DFT results

1. D022 Pd3In, I4/mmm starting geometry (form 2): LDA (remark: doubtful: it includes the strain energy of another functional's geometry) energy relative to the I4/mmm (form 1) structure 8.170 meV/atom